DFT results

- amorphous SiO2 with 4.1 OH per nm², reaction O-H* + MoOF4 → O-MoOF3* + HF, 1.45 nm² cell, gas at 10 Pa: transition-state theory on optB88-vdW//r2SCAN+rVV10 (remark: r2SCAN+rVV10 missed its lab check on sticking probabilities; one patch of a glass that a learned potential made; the slab has a lower form) Arrhenius activation energy of the reaction from the adsorbed state (250 °C) 0.33 eV, log10 of the rate constant of the reaction from the adsorbed state in s⁻¹ (250 °C) 9.3, log10 of the reverse rate constant in s⁻¹ (250 °C) 11.7, log10 of the reaction probability per collision (250 °C) -0.1
- bare Ru(0001) surface, reaction RuCp2 → C10H9Ru* + H* (by C-H scission; RuCp2 = bis(cyclopentadienyl)ruthenium) at a full inhibitor layer of acetylacetone (enol) (bound by Hacac → C5H7O2* + ½ H2; 2.5 per nm²), 1.57 nm² supercell, gas pressure 10 Pa: transition-state theory on r2SCAN+rVV10 (remark: not checked against measurements; the inhibitors move aside, over an unknown barrier; with estimated vibrations) Arrhenius activation energy of the reaction from the adsorbed state (250 °C) 1.23 eV, log10 of the prefactor of the reaction from the adsorbed state in s⁻¹ (250 °C) 12.1, log10 of the rate constant of the reaction from the adsorbed state in s⁻¹ (250 °C) 0.2, log10 of the reverse rate constant in s⁻¹ (250 °C) 9.6, log10 of the reaction probability per collision (250 °C) -9.2
- amorphous Si3N4 with 4.3 NH2 and 4.3 NH per 100 Å² of surface, reaction N-H* + HfCl4 → N-HfCl3* + HCl at a full inhibitor layer of 2,2,6,6-tetramethyl-3,5-heptanedione (enol) (bound by Hthd + NH2* → C11H19O2* + NH3; 1.7 per nm²), 1.16 nm² supercell, gas pressure 10 Pa: transition-state theory on optB88-vdW//r2SCAN+rVV10 (remark: not checked against measurements; a higher saddle may lie on the way; its edge-sharing tetrahedra may be unusually reactive; one patch of a glass that a learned potential made; the slab has a lower form; with estimated vibrations) Arrhenius activation energy of the reaction from the adsorbed state (250 °C) 2.71 eV, log10 of the rate constant of the reaction from the adsorbed state in s⁻¹ (250 °C) -15.3, log10 of the reaction probability per collision (250 °C) -27.5
- amorphous HfO2 with 6.7 OH per nm², reaction O-H* + Ru(cymene)(chd) → O-Ru(cymene)(chd·H)* (Ru(cymene)(chd) = (1,3-cyclohexadiene)(p-cymene)ruthenium), 1.19 nm² cell, gas at 10 Pa: transition-state theory on r2SCAN+rVV10 (remark: this method missed its lab check on sticking probabilities; a lower path may exist; one patch of a glass that a learned potential made) Arrhenius activation energy of the reaction from the adsorbed state (250 °C) 1.01 eV, log10 of the prefactor of the reaction from the adsorbed state in s⁻¹ (250 °C) 11.9, log10 of the rate constant of the reaction from the adsorbed state in s⁻¹ (250 °C) 2.2, log10 of the reverse rate constant in s⁻¹ (250 °C) 7.5, log10 of the forward rate per site in s⁻¹, ignoring the reverse reaction (250 °C) 0.6
- clean TiN(100) surface, reaction SiMe(NMe2)3 → SiMe(NMe2)2* + NMe2* (SiMe(NMe2)3 = tris(dimethylamino)(methyl)silane), 1.16 nm² supercell, gas pressure 10 Pa: transition-state theory on optB88-vdW//r2SCAN+rVV10 (remark: r2SCAN+rVV10 missed its lab check on sticking probabilities) Arrhenius activation energy of the reaction from the adsorbed state (250 °C) 0.59 eV, log10 of the rate constant of the reaction from the adsorbed state in s⁻¹ (250 °C) 6.2, log10 of the reverse rate constant in s⁻¹ (250 °C) 7.8, log10 of the forward rate per site in s⁻¹, ignoring the reverse reaction (250 °C) 0.0
- bare W(110) surface, reaction HfCpCl3 → Hf(C5H5)Cl2* + Cl* (HfCpCl3 = trichloro(cyclopentadienyl)hafnium) at a full inhibitor layer of acetylacetone (enol) (bound by Hacac → C5H7O2* + ½ H2; 2.7 per nm²), less one molecule per cell,, 1.48 nm² supercell, gas pressure 10 Pa: transition-state theory on r2SCAN+rVV10 (remark: not checked against measurements; with estimated vibrations) Arrhenius activation energy of the reaction from the adsorbed state (250 °C) 0.39 eV, log10 of the prefactor of the reaction from the adsorbed state in s⁻¹ (250 °C) 13.1, log10 of the rate constant of the reaction from the adsorbed state in s⁻¹ (250 °C) 9.4, log10 of the reverse rate constant in s⁻¹ (250 °C) 11.1, log10 of the forward rate per site in s⁻¹, ignoring the reverse reaction (250 °C) 4.1
- bare Cu(111) surface, reaction HfCp(NMe2)3 → C11H22HfN3* + H* (by C-H scission; HfCp(NMe2)3 = (cyclopentadienyl)tris(dimethylamido)hafnium) at a full inhibitor layer of butyl(dimethylamino)dimethylsilane (bound by SiMe2(nBu)(NMe2) → SiC8H20N* + ½ H2; 1.3 per nm²), less one molecule per cell,, 1.48 nm² supercell, gas pressure 10 Pa: transition-state theory on r2SCAN+rVV10 (remark: not checked against measurements; with estimated vibrations) Arrhenius activation energy of the reaction from the adsorbed state (250 °C) 0.47 eV, log10 of the prefactor of the reaction from the adsorbed state in s⁻¹ (250 °C) 12.7, log10 of the rate constant of the reaction from the adsorbed state in s⁻¹ (250 °C) 8.2, log10 of the reverse rate constant in s⁻¹ (250 °C) 10.7, log10 of the reaction probability per collision (250 °C) -0.2
- amorphous Al2O3 with 7.2 OH per 100 Å² of surface, reaction O-H* + CoCp(CO)2 → O-Co(CO)2* + CpH (CoCp(CO)2 = dicarbonyl(cyclopentadienyl)cobalt), 1.11 nm² supercell, gas pressure 10 Pa: transition-state theory on rev-vdW-DF2//r2SCAN+rVV10 (remark: this method missed its lab check on sticking probabilities; includes a surface proton's move; one patch of a glass that a learned potential made; the slab has a lower form) Arrhenius activation energy of the reaction from the adsorbed state (250 °C) 1.31 eV, log10 of the rate constant of the reaction from the adsorbed state in s⁻¹ (250 °C) 0.2